With r²SCAN, we obtain for RbLuHgSe3 in Cmcm an electronic permittivity of 5.72.
Calculations on ThSiO4 in P21/c with r²SCAN yield an electronic permittivity of 3.79, a lowest optical vibration at Γ of 79 cm⁻¹ and a highest vibration at Γ, with the longitudinal shift of 1057 cm⁻¹.
With r²SCAN, we obtain for BaLaGaO₄ in I4mm an electronic permittivity of 4.46, a lowest optical vibration at Γ of 85 cm⁻¹, a highest vibration at Γ, with the longitudinal shift of 622 cm⁻¹ and a mean frequency of the polar vibrations of 119 cm⁻¹.
With r²SCAN, we obtain for AlRhO3 in C2/m an electronic permittivity of 5.18, a lowest optical vibration at Γ of 141 cm⁻¹, a highest vibration at Γ, with the longitudinal shift of 885 cm⁻¹ and a mean frequency of the polar vibrations of 466 cm⁻¹.
With r²SCAN, we obtain for CsLa2CuSe4 in Cmcm an electronic permittivity of 6.16, a lowest optical vibration at Γ of 34 cm⁻¹ and a highest vibration at Γ, with the longitudinal shift of 214 cm⁻¹.
With r²SCAN, we obtain for Na4SnO3 in Cc an electronic permittivity of 3.49, a lowest optical vibration of 82 cm⁻¹, a highest vibration at Γ, with the longitudinal shift of 611 cm⁻¹ and a frequency of Na in step with its own copies of 207 cm⁻¹.
Calculations on Cs₂CaHfO₄ in P2₁/m with r²SCAN yield an electronic permittivity of 3.07, a lowest optical vibration at Γ of 40 cm⁻¹ and a highest vibration at Γ, with the longitudinal shift of 757 cm⁻¹.
With r²SCAN, we obtain for MgThO₃ in Pnma an electronic permittivity of 4.26, a lowest optical vibration at Γ of 63 cm⁻¹, a highest vibration at Γ, with the longitudinal shift of 658 cm⁻¹ and a mean frequency of the polar vibrations of 172 cm⁻¹.
Calculations on Cs₅CuI₄ in P4/m with r²SCAN yield an electronic permittivity of 3.64.
With r²SCAN, we obtain for O3-NaScO₂ in R-3m an electronic permittivity of 3.56, a lowest optical vibration of 172 cm⁻¹, a highest vibration at Γ, with the longitudinal shift of 659 cm⁻¹ and a polar coupling factor 1/ε∞ − 1/ε0 of 0.213.
With r²SCAN, we obtain for SrHfN₂ in P4/nmm an electronic permittivity of 5.98, a lowest optical vibration at Γ of 78 cm⁻¹, a highest vibration at Γ, with the longitudinal shift of 775 cm⁻¹ and a mean frequency of the polar vibrations of 106 cm⁻¹.
With r²SCAN, we obtain for sodium hexafluorophosphate in R-3 an electronic permittivity of 1.61.
Calculations on LiRaCl₃ in P4/mbm with r²SCAN yield an electronic permittivity of 3.13, a lowest optical vibration at Γ of 26 cm⁻¹, a highest vibration at Γ, with the longitudinal shift of 337 cm⁻¹ and a mean frequency of the polar vibrations of 52 cm⁻¹.
With r²SCAN, we obtain for reedmergnerite (NaSi₃BO₈) an electronic permittivity of 2.46, a lowest optical vibration of 84 cm⁻¹, a highest vibration at Γ, with the longitudinal shift of 1252 cm⁻¹ and a polar coupling factor 1/ε∞ − 1/ε0 of 0.233.
Calculations on Rb₂CuVS₄ in Fddd with r²SCAN yield an electronic permittivity of 4.54.
With r²SCAN, we obtain for HgAs₂O₆ in P-31m an electronic permittivity of 4.35, a lowest optical vibration at Γ of 97 cm⁻¹ and a highest vibration at Γ, with the longitudinal shift of 752 cm⁻¹.
Calculations on cadmium iodide in R-3m with r²SCAN yield an electronic permittivity of 4.84. In experiments on CdI2 (phase not stated), the electronic permittivity is 4.6 (in the basal plane, infrared reflectivity).
With r²SCAN, we obtain for MgBe₄S₅ in C2 an electronic permittivity of 4.71, a lowest optical vibration at Γ of 119 cm⁻¹, a highest vibration at Γ, with the longitudinal shift of 644 cm⁻¹ and a mean frequency of the polar vibrations of 419 cm⁻¹.
Calculations on Zn₂(TeO₃)Cl₂ in P2₁/m with r²SCAN yield an electronic permittivity of 3.83.
With r²SCAN, we obtain for SnS2 in Fd-3m an electronic permittivity of 6.46. When SnS2 (P-3m1) is measured, the electronic permittivity is 7.6 (in the basal plane, infrared reflectivity).
With r²SCAN, we obtain for cubic lithium zinc antimonide an electronic permittivity of 14.78, a lowest optical vibration at Γ of 177 cm⁻¹ and a highest vibration at Γ, with the longitudinal shift of 266 cm⁻¹.
With r²SCAN, we obtain for Te₃SeO₈ in P2₁ an electronic permittivity of 5.01.
Calculations on CsLiHf₂S₅ in Cmcm with r²SCAN yield an electronic permittivity of 5.49.
With r²SCAN, we obtain for NaBaP in P-62m an electronic permittivity of 7.29, a lowest optical vibration at Γ of 67 cm⁻¹, a highest vibration at Γ, with the longitudinal shift of 258 cm⁻¹ and a mean frequency of the polar vibrations of 153 cm⁻¹.
With r²SCAN, we obtain for BAsO₃ in Cc an electronic permittivity of 3.14, a lowest optical vibration at Γ of 77 cm⁻¹ and a highest vibration at Γ, with the longitudinal shift of 1411 cm⁻¹.
Calculations on TbBS₃ in Pna2₁ with r²SCAN yield an electronic permittivity of 6.24, a lowest optical vibration at Γ of 71 cm⁻¹, a highest vibration at Γ, with the longitudinal shift of 899 cm⁻¹ and a mean frequency of the polar vibrations of 135 cm⁻¹.
With r²SCAN, we obtain for Ba₂SeCl₂ in P-3m1 an electronic permittivity of 3.57.
With r²SCAN, we obtain for cubic potassium tantalate an electronic permittivity of 4.90, a lowest optical vibration at Γ of 23 cm⁻¹, a highest vibration at Γ, with the longitudinal shift of 798 cm⁻¹ and a mean frequency of the polar vibrations of 23 cm⁻¹. Experiment gives it an electronic permittivity of 4.592.
With r²SCAN, we obtain for sodium metaborate in Cmc2₁ an electronic permittivity of 2.17.
With r²SCAN, we obtain for PbBi₂S₄ in R-3m an electronic permittivity of 11.26, a lowest optical vibration of 28 cm⁻¹ and a highest vibration at Γ, with the longitudinal shift of 256 cm⁻¹.
With r²SCAN, we obtain for Ba₃In₂MoO₉ in P-3m1 an electronic permittivity of 4.76, a lowest optical vibration at Γ of 25 cm⁻¹ and a highest vibration at Γ, with the longitudinal shift of 789 cm⁻¹.
Calculations on NaAlF4 in C2 with PBEsol yield an electronic permittivity of 1.78, a lowest optical vibration at Γ of 59 cm⁻¹, a highest vibration at Γ, with the longitudinal shift of 758 cm⁻¹ and a polar coupling factor 1/ε∞ − 1/ε0 of 0.370.